At the DFT (r2SCAN) level, AgGa₃Mg₆(31-1) surface [P2₁/m, no. 11] shows a surface energy of 0.7 J/m2.